First-principles data

HSE06 on r2SCAN geometries gives an H atom (neighbours Ga at 1.57 Å (which has 3 O); nearest O at 2.75 and 2.81 Å) at an O vacancy holding one H (charge 0; as H on metal; the missing O was bonded to 2 Ga and 2 Zn; nearest metals Ga at 1.7 Å, Zn at 2.5 Å, Ga at 2.9 Å, In at 3.3 Å and Zn at 3.5 Å) in amorphous InGaZnO4 of low density (5.24 g/cm³) (remark: a learned potential made the glass; this form is never the stable one in HSE06) a s-projected atomic spin population (PAW sphere) of 0.003 electrons.